MACE-MPA-0 (machine-learned potential) predicts that ordered Sr0.5Ca0.5SO4 (P-3m1) has a Voigt–Reuss–Hill shear modulus of 21.82 GPa, a Young's modulus E in the Hill approximation of 56.99 GPa, an elastic stiffness constant C11 of 92.31 GPa, an elastic stiffness constant C12 of 45.65 GPa, an elastic stiffness constant C13 of 27.15 GPa and an elastic stiffness constant C33 of 67.21 GPa. PET-MAD-S 1.6+D3(BJ) (machine-learned potential) gives Sr2SH2 (I4/mmm) a Voigt–Reuss–Hill shear modulus of 30.81 GPa, a Young's modulus E in the Hill approximation of 76.92 GPa, an elastic stiffness constant C11 of 131.8 GPa, an elastic stiffness constant C12 of 6.86 GPa, an elastic stiffness constant C13 of 18.83 GPa and an elastic stiffness constant C33 of 106.5 GPa. DFT-PBEsol gives KLiSe (P4/nmm) a Voigt–Reuss–Hill shear modulus of 16.24 GPa, a Young's modulus E in the Hill approximation of 40.38 GPa, an elastic stiffness constant C11 of 53.05 GPa, an elastic stiffness constant C12 of 10.16 GPa and an elastic stiffness constant C13 of 17.60 GPa. DFT-PBEsol predicts that Zn3InGaS6 (R3m) has a Voigt–Reuss–Hill shear modulus of 26.45 GPa, a Young's modulus E in the Hill approximation of 70.49 GPa, an elastic stiffness constant C11 of 116.3 GPa, an elastic stiffness constant C12 of 54.47 GPa, an elastic stiffness constant C13 of 49.16 GPa and an elastic stiffness constant C33 of 96.69 GPa.